VBO4 [I-4]; G0W0@r2SCAN, with spin-orbit coupling where it matters, averaged at 300 K, over all directions; average hole effective mass (G0W0): 3.81 m₀